First-principles data

With r²SCAN+rVV10, we obtain for Ag2BaSiSe3S (Cm, no. 8) a heat of formation of -0.95 eV/atom.

With r2SCAN, we obtain for Ba2Pd4PtSb3 (P-4m2) an antimony 5s occupation number per atom of 1.7, a Sb 5s-band center vs. EF (occupied states) of -9.63 eV, an antimony 5p occupation number per atom of 3.7 and a Sb 5p-band center vs. EF (occupied states) of -3.10 eV.